Simulation summary

According to r2SCAN, Ga at the Cd position (site 2 of 2) in AcCd2BiO6 in R3, no. 146 (1/6 substitution) has a substitutional energy of -1.77 eV.